Simulation summary

Compound & Symmetry & System & Method & Remark & Result \\
\hline
gaseous As(OEt) & - & name: ethoxoarsenic & ωB97M-V//ωB97X-D3(BJ) & - & change in the cation's energy on relaxing from the neutral's geometry -0.32 eV; change in the anion's energy on relaxing from the neutral's geometry -0.12 eV \\
LiRuSn$_{4}$ & I4/mcm & relaxed using the r2SCAN functional & HSE06 & - & ballistic conductance per area (across the (001) plane) 0.457 ×10¹⁵ S/m²; ballistic conductance per area (across the (100) plane) 0.282 ×10¹⁵ S/m²; ballistic conductance per area (across the (110) plane) 0.273 ×10¹⁵ S/m²; ballistic conductance per area (across the (101) plane) 0.364 ×10¹⁵ S/m²; ballistic conductance per area (across the (111) plane) 0.331 ×10¹⁵ S/m² \\
amorphous In-Ga oxide (In:Ga = 1:2) & - & In atom (bonded to 5 O; 2.80 Å from the defect) at interstitial H (charge -1; as a hydroxyl; nearest metals In at 2.4 Å, In at 2.7 Å, In at 2.7 Å, In at 2.8 Å and In at 3.0 Å) & r2SCAN & such values missed their lab check, which had only other elements; a learned potential made the glass; it may ionize in a larger cell; metals trap two of the electrons, and in HSE06 such forms are almost never as stable as charge +1; includes a lasting rearrangement of the glass & quadrupole coupling C_Q of ¹¹⁵In -146 MHz; field-gradient asymmetry η 0.52 \\
NH$_{2}$ on the Ge(100)-(2×1):Cl surface, one Cl on every dimer atom & - & undissociated, 0.78 molecules/nm² & ωB97M-V//r²SCAN+rVV10 & not checked against measurements; at best metastable, as a reacted form is lower in r2SCAN+rVV10; a bond of the surface opens & adsorption energy (negative if bound) -1.76 eV \\
interstitial hydrogen in amorphous indium gallium zinc oxide (In:Ga:Zn = 3:1:2) & - & mean of the values at the individual sites & r2SCAN & a learned potential made the glass; not checked against measurements & lowest single-hop barrier (charge +1, the proton moves to another O) 0.68 eV \\
gaseous Nb(NtBu)F3⁺ & - & doublet, cation of: (tert-butylimido)trifluoroniobium & ωB97X-D3(BJ) & - & lowest Hirshfeld spin population on one F atom 0.00; highest Hirshfeld spin population on one F atom 0.03 \\
trigonal Te & P3121 & Se on Te's site, in the growth that favours it most, with chemical potentials relative to the elements of -0.06 eV for Se and 0 eV for Te & r²SCAN+rVV10 with HSE06 band edges & an unsure finite-size correction; not checked against measurements & formation energy with Fermi level at valence band top (charge 0) 0.07 eV; formation energy with Fermi level in mid gap 0.07 eV \\
methylated a-SiO$_{2}$ (SiOCH model) with 2.8 Si-CH$_{3}$ and 1.4 OH per nm² & - & reaction OH* + EtOH → OEt* + H2O (EtOH = ethanol), 1.45 nm² supercell, gas pressure 10 Pa & transition-state theory on r²SCAN+rVV10 & this method missed its lab check on sticking probabilities; one patch of a glass that a learned potential made; the slab may have a lower form; with estimated vibrations & Arrhenius activation energy of the reaction from the adsorbed state (250 °C) 1.16 eV; log10 of the prefactor of the reaction from the adsorbed state in s⁻¹ (250 °C) 11.6; log10 of the rate constant of the reaction from the adsorbed state in s⁻¹ (250 °C) 0.5; log10 of the reverse rate constant in s⁻¹ (250 °C) 3.9; log10 of the reaction probability per collision (250 °C) -9.7 \\